{"formula": "scandium lead niobium oxide (ScPb2NbO6)", "sg": "#25", "xc": "LDA", "remark": "doubtful: it includes the strain energy of another functional's geometry", "enthalpy of formation [eV/atom]": -2.60}
{"formula": "MnCoSeTe", "sg": "#156", "xc": "r²SCAN", "DOS within ~0.2 eV of EF [states/eV per atom]": 0.431, "mean Fermi velocity ⟨vF⟩ [10⁵ m/s]": 4.173, "electron spin polarization in an energy window around EF [%]": 34.95, "highest spin moment of any atom [μB]": 4.081}
{"formula": "strontium titanium niobium oxide (Sr2TiNbO6)", "sg": "#123", "xc": "GGA-PBE", "ρ_calc [g/cc]": 5.321, "average nearest-neighbor distance [Å]": 2.149, "cell length a [Å]": 4.006, "c [Å]": 8.013, "average distance from the Ti site to its 5 nearest neighbors [Å]": 2.000}
{"formula": "iron tantalum sulfide (FeTaS4)", "sg": "#187", "case": "(0001) biaxial strain, ε = +4.5%", "xc": "LDA", "DOS within ~0.2 eV of EF [states/eV per atom]": 0.751, "electron spin polarization in an energy window around EF [%]": -21.20, "highest spin moment of any atom [μB]": 1.519}